Calculations on the wet-etch step in which aqueous HF2⁻ breaks the Ge-O bond of the GeO cluster model Ge(OH)-OGeOH (3 further explicit waters, etchant at 1 mol/L, associative path) with ωB97M-V/C-PCM//B3LYP-D4 (remark: this method missed its lab check; no saddle was found, so a constrained structure stands in for it; in ωB97M-V/SMD it lies below a neighboring minimum, so is no barrier from that side) yield a free energy of TS1 (Ge–F formation with H transfer) relative to the isolated reactants at 25 °C of 25.1 kJ mol⁻¹.

With PBE0-D3(BJ)/SMD//B3LYP-D4, we obtain for the HCl-assisted H2O2 oxidation of the Si-Si bond of the Si model cluster SiF3-SiH3 in aqueous solution (3 further explicit waters, etchant at 1 mol/L, its parts already together, multistep oxidation) (remark: this method missed its lab check; in ωB97M-V/SMD it lies below a neighboring minimum, so is no barrier from that side) a free energy of TS1 (Si–O formation with H transfer) relative to the isolated reactants at 25 °C of 43.7 kJ mol⁻¹.

Calculations on Si–O bond cleavage in Si(OH)3-OSn(OH)3 (tin silicate cluster model) by HF in aqueous solution (3 further explicit waters, etchant at 1 mol/L, associative path) with PBE0-D3(BJ)/SMD//B3LYP-D4 (remark: this method missed its lab check; includes the metal's uptake of water; the metal may hold too few waters; forms with a further bridge, which can be much lower, were left out) yield a relative Gibbs energy of TS1 (Si-F formation, 25 °C, separated reactants taken as zero) of 5.4 kJ mol⁻¹, a ΔG(INT1, adduct) at 25 °C relative to separated reactants of -2.8 kJ mol⁻¹, a free energy of the second transition state (2 hydrogen transfers) with respect to the isolated reactants at 25 °C of 11.8 kJ mol⁻¹, a ΔG of the second intermediate vs. separated reactants (adduct, 25 °C) of -22.2 kJ mol⁻¹ and a Gibbs energy ΔG of the Si–O bond-breaking transition state TS3 at 25 °C referenced to infinitely separated reactants of -5.2 kJ mol⁻¹.

With PBE0-D3(BJ)/SMD//B3LYP-D4, we obtain for the aqueous oxidation of the Si-Si bond of Si(OH)F-Si on an edge of a ten-atom cage cut from silicon and capped with H, as on a (100) face (a cluster model of silicon) by peracetic acid with HF (3 further explicit waters, etchant at 1 mol/L, its parts already together, multistep oxidation) (remark: this method missed its lab check; in ωB97M-V/SMD it lies below a neighboring minimum, so is no barrier from that side) a free energy of TS1 (Si–O formation with H transfer) relative to the isolated reactants at 25 °C of 47.2 kJ mol⁻¹ and a relative Gibbs energy of TS2 (hydrogen transfer, 25 °C, separated reactants as zero) of 42.0 kJ mol⁻¹.

Calculations on the Ge(SiH3)(OH)F-SiH3 + HO2⁻ reaction in aqueous solution (Ge–Si bond oxidation, SiGe cluster model) (3 further explicit waters, etchant at 1 mol/L, multistep oxidation) with r2SCAN-D4/SMD//B3LYP-D4 (remark: this method missed its lab check; no saddle was found, so a constrained structure stands in for it) yield a relative Gibbs energy of TS1 (Si-O formation, 25 °C, separated reactants taken as zero) of 11.1 kJ mol⁻¹ and a Gibbs free energy of TS2 (Ge–Si bond cleavage) relative to the separated reactants at 25 °C of 2.3 kJ mol⁻¹.

With PBE0-D3(BJ)/SMD//B3LYP-D4, we obtain for the aqueous cleavage of the Hf-O bond of Hf(OH)3-OAl(OH)2(H2O) (a cluster model of doped or mixed HfO2) by H2O2 (keeping its O-O bond) (3 further explicit waters, etchant at 1 mol/L, a path on which the metal first binds the new group) (remark: this method missed its lab check; includes the metal's uptake of water; the metal may hold too few waters; forms with a further bridge, which can be much lower, were left out) a relative Gibbs energy of TS1 (Hf-O formation, 25 °C, separated reactants taken as zero) of -37.5 kJ mol⁻¹ and a relative free energy of TS3 (3 H transfers, 25 °C, isolated reactants = 0) of -53.6 kJ mol⁻¹.

With ωB97M-V/SMD//B3LYP-D4, we obtain for the oxidation of the Si-Si bond in the silicon cluster model SiF3-SiH3 by H2SO5 in aqueous solution (3 further explicit waters, etchant at 1 mol/L, its parts already together, multistep oxidation) (remark: this method missed its lab check; in ωB97M-V/SMD it lies below a neighboring minimum, so is no barrier from that side) a free energy of TS1 (Si–O formation with H transfer) relative to the isolated reactants at 25 °C of 58.7 kJ mol⁻¹.

Calculations on the aqueous-phase hydrolysis of the In-P linkage by H3O⁺ in the InCl2(H2O)-PH2 cluster representing InP (3 further explicit waters, etchant at 1 mol/L, hydrolysis) with PBE0-D3(BJ)/SMD//B3LYP-D4 (remark: this method missed its lab check; includes the metal's uptake of water; the metal may hold too few waters) yield a ΔG_TS1 relative to infinitely separated reactants (transfer of 2 H), 25 °C of 57.7 kJ mol⁻¹.

Calculations on the aqueous cleavage of the Si-H bond of SiH(SiH3)2-H (a cluster model of silicon) by F⁻ (no further explicit waters, etchant at 1 mol/L, associative path) with PBE0-D3(BJ)/SMD//B3LYP-D4 (remark: this method missed its lab check; no saddle was found, so a constrained structure stands in for it; with so few waters the separated reactants lie too high, so the etchant seems too reactive) yield a relative Gibbs energy of TS1 (Si-F formation, 25 °C, separated reactants taken as zero) of 7.6 kJ mol⁻¹.

With ωB97M-V/SMD//B3LYP-D4, we obtain for Ge silicate Ge-O scission by H2O2(aq) (cluster model GeF3-OSi(OH)3, no O-O scission) (3 further explicit waters, etchant at 1 mol/L, associative path) (remark: this method missed its lab check; no saddle was found, so a constrained structure stands in for it) a relative Gibbs energy of TS1 (Ge-O formation, 25 °C, separated reactants taken as zero) of 18.8 kJ mol⁻¹.

With ωB97M-V/C-PCM//B3LYP-D4, we obtain for the wet-etch step in which aqueous HF cleaves the Si-H bond on silicon (modeled as the cluster SiH(SiH3)2-H) (4 further explicit waters, etchant at 1 mol/L, associative path) (remark: this method missed its lab check; no saddle was found, so a constrained structure stands in for it) a relative Gibbs energy of TS1 (Si-F formation, 25 °C, separated reactants taken as zero) of 93.5 kJ mol⁻¹.

With PBE0-D3(BJ)/SMD//B3LYP-D4, we obtain for the aqueous cleavage of the Zn-O bond of Zn(OH)(H2O)2-OZn(OH)(H2O)2 (a cluster model of an oxide of In, Ga, Zn or Sn, such as IGZO or ITO) by H3PO4 (3 further explicit waters, etchant at 1 mol/L, a path on which the metal first binds the new group) (remark: this method missed its lab check; includes the metal's uptake of water; the metal may hold too few waters; forms with a further bridge, which can be much lower, were left out) a relative Gibbs energy of TS1 (Zn-O formation, 25 °C, separated reactants taken as zero) of -55.7 kJ mol⁻¹, a Gibbs free energy of TS2 (Zn–O bond cleavage) relative to the separated reactants at 25 °C of -52.6 kJ mol⁻¹ and a Gibbs free energy of the product complex relative to the separated reactants at 25 °C of -66.9 kJ mol⁻¹.

With LC-ωPBE-D3(BJ)/SMD//B3LYP-D4, we obtain for the GeH2(OH)-SiH3 + ClO⁻ reaction in aqueous solution (Ge–Si bond oxidation, SiGe cluster model) (3 further explicit waters, etchant at 1 mol/L, multistep oxidation) (remark: this method missed its lab check; no saddle was found, so a constrained structure stands in for it) a relative Gibbs energy of TS1 (Ge-O formation, 25 °C, separated reactants taken as zero) of 41.7 kJ mol⁻¹.

With ωB97M-V/C-PCM//B3LYP-D4, we obtain for the Si–N bond-breaking reaction between HF2⁻ and a cluster mimicking silicon nitride (SiF3-N(SiH3)2) under aqueous conditions (no further explicit waters, etchant at 1 mol/L, associative path) (remark: this method missed its lab check; no saddle was found, so a constrained structure stands in for it; in ωB97M-V/SMD it lies below a neighboring minimum, so is no barrier from that side; with so few waters the separated reactants lie too high, so the etchant seems too reactive) a relative Gibbs energy of TS1 (Si-F formation, 25 °C, separated reactants taken as zero) of 27.1 kJ mol⁻¹.

With PBE0-D3(BJ)/SMD//B3LYP-D4, we obtain for the aqueous cleavage of the Si-N bond of Si(OSiH3)2(NH2)-NHSiH3 (a cluster model of silicon oxynitride) by HO2⁻ (keeping its O-O bond) (3 further explicit waters, etchant at 1 mol/L, associative path) (remark: this method missed its lab check; the vibrations don't confirm a saddle) a relative Gibbs energy of TS1 (Si-O formation, 25 °C, separated reactants taken as zero) of 36.7 kJ mol⁻¹.

With ωB97M-V/SMD//B3LYP-D4, we obtain for the aqueous cleavage of the Si-O bond of Si(OH)3-OSiH3 (a cluster model of SiO2) by H3PO4 (4 further explicit waters, etchant at 1 mol/L, associative path) (remark: this method missed its lab check; in ωB97M-V/SMD it lies below a neighboring minimum, so is no barrier from that side) a free energy of TS1 (Si–O formation with H transfer) relative to the isolated reactants at 25 °C of 52.5 kJ mol⁻¹.

With r2SCAN-D4/SMD//B3LYP-D4, we obtain for aqueous Si-Si bond oxidation with H2O2 as the oxidant in the Si(OH)3-Si(GeH3)3 cluster used to model SiGe (3 further explicit waters, etchant at 1 mol/L, multistep oxidation) (remark: this method missed its lab check; in ωB97M-V/SMD it lies below a neighboring minimum, so is no barrier from that side) a free energy of TS1 (Si–O formation with H transfer) relative to the isolated reactants at 25 °C of 52.5 kJ mol⁻¹.

Calculations on the aqueous cleavage of the Hf-N bond of Hf(NH2)3-NHHf(NH2)3 (a cluster model of a nitrogen-rich nitride of Hf) by H2O2 (keeping its O-O bond) (3 further explicit waters, etchant at 1 mol/L, a path on which the metal first binds the new group) with ωB97M-V/SMD//B3LYP-D4 (remark: this method missed its lab check; in ωB97M-V/SMD it lies below a neighboring minimum, so is no barrier from that side; includes the metal's uptake of water; the metal may hold too few waters; forms with a further bridge, which can be much lower, were left out) yield a relative Gibbs energy of TS1 (Hf-O formation, 25 °C, separated reactants taken as zero) of -332.2 kJ mol⁻¹.

With ωB97M-V/SMD//B3LYP-D4, we obtain for the aqueous-phase hydrolysis of the Ge-O linkage by H3O⁺ in the GeH(SiH3)2-OH cluster representing SiGe (3 further explicit waters, etchant at 1 mol/L, associative path) (remark: this method missed its lab check; in ωB97M-V/SMD it lies below a neighboring minimum, so is no barrier from that side) a free energy of TS1 (Ge–O formation with H transfer) relative to the isolated reactants at 25 °C of 20.5 kJ mol⁻¹.

With PBE0-D3(BJ)/SMD//B3LYP-D4, we obtain for breaking of the zirconium-oxygen (Zr-O) bond of the ZrO2 model cluster Zr(OH)3-OZr(OH)3 by ethanedioic acid in water (3 further explicit waters, etchant at 1 mol/L, a path on which the metal first binds the new group) (remark: this method missed its lab check; in ωB97M-V/SMD it lies below a neighboring minimum, so is no barrier from that side; includes the metal's uptake of water; the metal may hold too few waters; forms with a further bridge, which can be much lower, were left out) a relative Gibbs energy of TS1 (Zr-O formation, 25 °C, separated reactants taken as zero) of -75.7 kJ mol⁻¹.

Calculations on H3PO4-mediated aqueous-phase hydrolysis of the Si–N linkage in SiH-NH at one vertex of a cage-like silicon nitride cluster, Si4(NH)6, carrying H at its other vertices (3 further explicit waters, etchant at 1 mol/L, associative path) with r2SCAN-D4/SMD//B3LYP-D4 (remark: this method missed its lab check; no saddle was found, so a constrained structure stands in for it) yield a relative Gibbs energy of TS1 (Si-O formation, 25 °C, separated reactants taken as zero) of 3.9 kJ mol⁻¹.

With ωB97M-V/SMD//B3LYP-D4, we obtain for HF-induced splitting of InCl2(H2O)-OIn(OH)2(H2O) (In2O3 model cluster) at its In–O bond with H3O⁺ as co-reactant under aqueous conditions (3 further explicit waters, etchant at 1 mol/L, its parts already together, a path on which the metal first binds the new group) (remark: this method missed its lab check; includes the metal's uptake of water; the metal may hold too few waters; forms with a further bridge, which can be much lower, were left out) a relative Gibbs energy of TS1 (In-F formation, 25 °C, separated reactants taken as zero) of -101.9 kJ mol⁻¹, a G(intermediate) − G(separated reactants) at 25 °C (bond intact, new non-aqua ligand on the metal) of -135.8 kJ mol⁻¹, a Gibbs free energy of TS2 (In–O bond cleavage) relative to the separated reactants at 25 °C of -89.7 kJ mol⁻¹ and a Gibbs free energy of the product complex relative to the separated reactants at 25 °C of -111.1 kJ mol⁻¹.

Calculations on hydrolytic cleavage of the Si-P linkage of SiF3-PH2 in water (cluster model of P-doped Si) (3 further explicit waters, in pure water, associative path) with DLPNO-CCSD(T)/CBS//B3LYP-D4 plus ωB97M-V/SMD solvation (remark: this method missed its lab check; no saddle was found, so a constrained structure stands in for it) yield a relative Gibbs energy of TS1 (Si-O formation, 25 °C, separated reactants taken as zero) of 27.5 kJ mol⁻¹ and a TS4 Gibbs free energy w.r.t. reactants at infinite separation (Si–O bond making, 25 °C) of 17.6 kJ mol⁻¹.

Calculations on the attack of OH⁻ on Si(OH)3-OTi(OH)3 (a cluster representing titanium silicate) that breaks the Si–O bond in water (3 further explicit waters, etchant at 1 mol/L, associative path) with PBE0-D3(BJ)/SMD//B3LYP-D4 (remark: this method missed its lab check; includes the metal's uptake of water; the metal may hold too few waters; forms with a further bridge, which can be much lower, were left out) yield a free energy of TS1 (Si–O formation with H transfer) relative to the isolated reactants at 25 °C of 11.1 kJ mol⁻¹.